Calculated properties

DFT-HSE06 run on Na2TlAsSe4 [I-42m, #121] (remark: doubtful) finished: harmonic mean of the directional hole effective masses = 0.771 m_0
DFT-r2SCAN run on lithium calcium phosphide (Li4CaP2) [R-3m, #166] finished: harmonic mean of the directional hole effective masses = 0.448 m_0
DFT-PBEsol run on PbLaAgSeTe2 [Cmcm, #63] finished: harmonic mean of the directional hole effective masses = 0.554 m_0, polycrystalline shear modulus in the Voigt-Reuss-Hill approximation = 16.05 GPa, aggregate Young's modulus Y (VRH) = 43.31 GPa, Poisson's ratio (Hill) = 0.349, longitudinal sound velocity v_l (polycrystalline) = 3.021 km s⁻¹
DFT-r2SCAN run on lithium tantalum nitride (LiTaN2) [R-3m, #166] (remark: doubtful) finished: harmonic mean of the directional hole effective masses = 0.795 m_0
DFT-r2SCAN run on calcium lanthanum niobium oxide (Ca2LaNbO6) [C2/m, #12] finished: harmonic mean of the directional hole effective masses = 2.252 m_0
MGGAC run on silver copper oxide (AgCu3O2) [P2, #3] finished: harmonic mean of the directional hole effective masses = 0.486 m_0
SCAN+rVV10 run on Re2MoS5Se [Cm, #8] finished: harmonic mean of the directional hole effective masses = 1.624 m_0
DFT-r2SCAN run on magnesium mercury zinc selenide (MgHg2Zn2Se5) [Imm2, #44] finished: harmonic mean of the directional hole effective masses = 0.245 m_0
BEEF-vdW run on YTiBr2Cl4 [P1, #1] (remark: doubtful) finished: harmonic mean of the directional hole effective masses = 7.585 m_0
DFT-r2SCAN run on sodium gallium chloride (Na4GaCl5) [C2/m, #12] finished: harmonic mean of the directional hole effective masses = 2.252 m_0, highest Gamma-point phonon wavenumber of the calculated cell = 204.5 cm^-1
DFT-r2SCAN run on B4AsP3 [P-43m, #215] finished: harmonic mean of the directional hole effective masses = 0.260 m_0, highest Gamma-point phonon wavenumber of the calculated cell = 796.4 cm^-1, energy of mixing ΔE_mix (reference states: BP and BAs, both in space group F-43m) = 12.44 meV atom⁻¹
DFT-r2SCAN run on ordered Hg0.5Zn0.5S [P3m1, #156] finished: harmonic mean of the directional hole effective masses = 0.303 m_0
AK13 run on CsRbSb2STe3 [P1] finished: harmonic mean of the directional hole effective masses = 2.313 m_0
GAM run on KNO2 [C2, #5] (remark: doubtful) finished: harmonic mean of the directional hole effective masses = 6.009 m_0
r²SCAN+D3(BJ) run on MgZn3Se2STe [Pm, #6] finished: harmonic mean of the directional hole effective masses = 0.305 m_0
DFT-PBEsol run on CsKAuP [P21/m] (remark: doubtful) finished: harmonic mean of the directional hole effective masses = 1.371 m_0
DFT-PBEsol run on Li4Ag4Se3S [Cm, #8] finished: harmonic mean of the directional hole effective masses = 0.226 m_0, polycrystalline shear modulus in the Voigt-Reuss-Hill approximation = 15.25 GPa, aggregate Young's modulus Y (VRH) = 41.19 GPa, highest Gamma-point phonon wavenumber of the calculated cell = 396.8 cm^-1, energy of mixing ΔE_mix (reference states: LiAgS and LiAgSe, both in space group Pmn21) = 1.130 meV atom⁻¹, Poisson's ratio (Hill) = 0.350
DFT-r2SCAN run on half-Heusler ZrRuTe finished: harmonic mean of the directional hole effective masses = 0.702 m_0
DFT-r2SCAN run on RbMgAuSe2 [P2/c] (remark: doubtful) finished: harmonic mean of the directional hole effective masses = 0.600 m_0
MS-B86bl run on ordered GaTe0.25Se0.75 [Pm, #6] finished: harmonic mean of the directional hole effective masses = 0.199 m_0
DFT-PBEsol run on lanthanum bismuth oxide (LaBiO4) [I41/a, #88] (remark: doubtful) finished: harmonic mean of the directional hole effective masses = 2.926 m_0
HLE16 run on magnesium cadmium mercury selenide (MgCdHgSe3) [Cm, #8] finished: harmonic mean of the directional hole effective masses = 0.482 m_0
OFR2 run on rubidium potassium copper phosphide (RbK2Cu3P2) [R-3m, #166] finished: harmonic mean of the directional hole effective masses = 0.769 m_0
HISS run on LaPtAsO6 [P312, #149] (remark: doubtful) finished: harmonic mean of the directional hole effective masses = 2.937 m_0